Computed values

Formula	Symmetry	System	Functional	Volume per atom [Å³/atom]
MoPd8	I4/mmm	+0.75% biaxial strain in the (001) plane	MACE-MPA-0 (machine-learned potential)	15.4
TaAg5	C2/m	-	SOGGA	16.5